Compound, Case, Theory, Remark, 0 K bond dissociation energy [eV]
the gas-phase dissociation Ir(SiH3)(CO) → Ir(CO) + SiH3, -, r2SCAN-D4//ωB97X-D3(BJ), "not checked against measurements; includes a large, rough spin-orbit shift", 2.85
bond scission in a free Ga(CF3)2 molecule to form Ga(CF3) and CF3, -, B2GP-PLYP-D3(BJ)//ωB97X-D3(BJ), not checked against measurements, 1.09
the gas-phase dissociation WHF3 → WF3 + H, -, ωB97M-V//ωB97X-D3(BJ), not checked against measurements; a ground state's spin is unsure, 2.90
gas-phase dissociation AlBr3(OMe2) → AlBr2(OMe2) + Br, -, B2GP-PLYP-D3(BJ)//ωB97X-D3(BJ), not checked against measurements, 4.54
reaction POBr2(g) → POBr(g) + Br(g), -, r2SCAN-D4//ωB97X-D3(BJ), not checked against measurements, 1.43
gas-phase dissociation Pt(PMe3) → Pt + PMe3, -, PBE0-D3(BJ)//ωB97X-D3(BJ), "not checked against measurements; includes a large, rough spin-orbit shift; a ground state's spin is unsure", 3.20
reaction ZrOBr2(g) → ZrOBr(g) + Br(g), -, B2GP-PLYP-D3(BJ)//ωB97X-D3(BJ), not checked against measurements, 4.47
reaction SiHFClBr(g) → SiFClBr(g) + H(g), -, B2GP-PLYP-D3(BJ)//ωB97X-D3(BJ), not checked against measurements, 3.86
gas-phase dissociation Mo(NtBu)Cl2 → MoCl2 + NtBu, -, ωB97M-V//ωB97X-D3(BJ), not checked against measurements, 4.78
gas-phase dissociation NbEtCl4 → NbCl4 + C2H5, -, r2SCAN-D4//ωB97X-D3(BJ), not checked against measurements, 1.51
gas-phase dissociation GaCl3(NCMe) → GaCl3 + MeCN, NCMe: acetonitrile, ωB97M-V//ωB97X-D3(BJ), not checked against measurements, 0.90
gas-phase dissociation MoCl3(OMe) → MoCl2(OMe) + Cl, -, r2SCAN-D4//ωB97X-D3(BJ), not checked against measurements, 3.59
gas-phase dissociation nPrCHO → nPr + HCO, parent molecule: butanal, r2SCAN-D4//ωB97X-D3(BJ), not checked against measurements, 3.27
gas-phase dissociation SiHMe(OEt)2 → SiMe(OEt)2 + H, -, ωB97M-V//ωB97X-D3(BJ), not checked against measurements, 4.11
gas-phase dissociation AlMe2(dmp) → AlMe(dmp) + CH3, dmp: 3-dimethylaminopropyl, r2SCAN-D4//ωB97X-D3(BJ), not checked against measurements, 3.36
gas-phase fragmentation of Ni(NH2) into atomic nickel and NH2, -, CCSD(T)//ωB97X-D3(BJ), not checked against measurements; spin-contaminated, 2.88
reaction C3H6(g) → CH3CHCH(g) + H(g), parent molecule: propene, PBE0-D3(BJ)//ωB97X-D3(BJ), not checked against measurements, 4.59
gas-phase dissociation Me2SO2 → CH3SO2CH2 + H, parent molecule: dimethyl sulfone, B2GP-PLYP-D3(BJ)//ωB97X-D3(BJ), not checked against measurements, 4.37
gas-phase dissociation NiCl2(NHMe2) → NiCl(NHMe2) + Cl, -, B2GP-PLYP-D3(BJ)//ωB97X-D3(BJ), not checked against measurements, 2.89
the gas-phase dissociation RuHF2 → RuHF + F, -, CCSD(T)//ωB97X-D3(BJ), not checked against measurements; a ground state's spin is unsure, 4.79
gas-phase dissociation SnH2(NMe3) → SnH(NMe3) + H, -, CCSD(T)//ωB97X-D3(BJ), not checked against measurements, 2.78
bond scission in a free Ba(OH)2 molecule to form Ba(OH) and OH, -, PBE0-D3(BJ)//ωB97X-D3(BJ), not checked against measurements, 4.33
gas-phase dissociation tBuSH → CH3C(CH2)(CH3)SH + H, parent molecule: tert-butanethiol, B2GP-PLYP-D3(BJ)//ωB97X-D3(BJ), not checked against measurements, 4.18
the gas-phase dissociation InH3(C2H4) → InH3 + C2H4, -, CCSD(T)//ωB97X-D3(BJ), not checked against measurements, 0.32